First-principles data

| formula | system | functional | remark | result |
|---|---|---|---|---|
| glassy Ga<sub>2</sub>O<sub>3</sub> | O atom (bonded to 3 Ga; 2.42 Å from the defect) at an O vacancy (charge 0; the missing O was bonded to 3 Ga; nearest metals Ga at 1.4 Å, Ga at 1.6 Å, Ga at 2.1 Å, Ga at 3.0 Å and Ga at 3.4 Å) | r²SCAN | not checked against measurements; a learned potential made the glass; with the core hole its sign may differ | O 1s binding energy shift without final-state effects, relative to the O average in the defect-free film 0.17 eV; O 1s binding energy shift in the initial-state approximation, relative to the same atom without the defect 0.35 eV |
| near-interface V_N, Si<sub>3</sub>N<sub>4</sub> on the polar faces of GaN | a-Si<sub>3</sub>N<sub>4</sub>/GaN(0001) Ga-face, interface 1, 5.1 Å into the a-Si<sub>3</sub>N<sub>4</sub>, site bonded to 3 Si | HSE | one site in one model; includes a wider rearrangement of the stack; this method missed its lab check | defect effective U parameter centered on charge state 0 0.40 eV |
| aqueous ligand substitution [SnCl<sub>5</sub>(H<sub>2</sub>O)]⁻ + Cl⁻ → [SnCl<sub>6</sub>]²⁻ + H<sub>2</sub>O | - | PBE0-D3(BJ)/SMD//B3LYP-D4 with no outer waters | the same calculation in ωB97M-V/SMD missed its lab check; the method's mean absolute error on like measurements is 8.8 log units | log10 of the complex formation constant at 25 °C 5.7 |
| the reaction Ti(N(CH3)2)2(NH)* → Ti(HN(CH3)2)(N(CH3)2)N* on N/Ti-terminated TiN(100) | - | harmonic transition-state theory on rev-vdW-DF2 | this method missed its lab check on barriers | base-10 logarithm of the forward reaction rate constant in s⁻¹ at 200 °C -5.2; base-10 logarithm of the forward reaction rate constant in s⁻¹ at 300 °C -1.9; base-10 logarithm of the forward reaction rate constant in s⁻¹ at 400 °C 0.3; log10 k<sub>r</sub> (s⁻¹) for the reverse reaction at 300 °C 7.2 |
| amorphous phosphosilicate with a 1:8 phosphorus-to-silicon atom ratio (represented by Si<sub>32</sub>P<sub>4</sub>O<sub>74</sub>) | reaction Si-O + H2 → Si-H + H-O of one molecule with one Si-O bond, single reaction site picked for a low TS: breaking bond 1.63 Å, first shell of attacked Si 4 O, first shell of leaving O 2 Si, angle at leaving atom 127° | rev-vdW-DF2 on r²SCAN+rVV10 geometries | barely checked against measurements; the glass is a bond-switching model; probably about 0.2 eV too low, to judge by coupled cluster on molecules | saddle-point energy (isolated molecule + pristine glass taken as zero) 1.98 eV; activation energy E<sub>a</sub> from the lowest-energy pre-reaction state at the bond 2.09 eV |
| (111) surface of cubic bixbyite Y<sub>2</sub>O<sub>3</sub>, initially clean, after substitution of 2 Cl for each of 4.6 O atoms per nm² | 1.94 nm² surface cell | r²SCAN+rVV10 | a rebuilt layer, which a real surface needn't reach; from a provisional projection | mean ICOHP in the starting surface of the yttrium–oxygen back bonds that remain intact, surface Y subsequently bonded to 3 added Cl -3.71 eV; final-state average ICOHP of the unbroken back bonds to O of surface Y atoms having 3 added Cl neighbors -3.81 eV |
| monoclinic HfO<sub>2</sub>(-111) hydroxylated to 2.3 OH/nm² at terminal sites and 2.3 OH/nm² at bridging sites | reaction HfCl4 → HfCl3* + Cl*, 1.31 nm² supercell | optB88-vdW//r²SCAN+rVV10 | not checked against measurements; other bonds change too | final-state energy with products adsorbed, relative to reactants at infinite separation -2.60 eV |
| non-crystalline In–Ga–Zn oxide with [In]:[Ga]:[Zn] = 1:3:6 | O atom (bonded to 1 Ga and 2 Zn at 1.84 to 1.98 Å), pristine structure from quench run 3 | HSE06 on r²SCAN geometries | such values missed their lab check; a learned potential made the glass | ¹⁷O quadrupole coupling C_Q (eQV_zz/h) 4.37 MHz |